formula  symmetry  case  experiment  method  result
Ni<sub>2</sub>LaB<sub>2</sub>C  No. 139  -  a = 3.793 Å (298 K)  DFT-PBEsol  ρ 7.053 g/cc; mean nearest-neighbor separation 1.886 Å; a-axis length 3.744 Å; c lattice constant 9.742 Å; mean La-site bond distance (CN = 4) 2.647 Å
tetragonal BaO<sub>2</sub>  -  -1.2% biaxial strain in the (001) plane  -  vdW-DF2  frequency of the lowest Γ-point optical mode (negative values denote imaginary frequencies) 146.3 cm-1
rutile IrO<sub>2</sub>  -  -  -  DFT (LDA)  DOS near E<sub>F</sub> (about ±0.2 eV) 0.461 states/eV per atom
MgCdS2  P-4m2  +3% biaxial strain in the (001) plane  -  PET-OMAD-S (machine-learned potential)  V/N 24 Å3/atom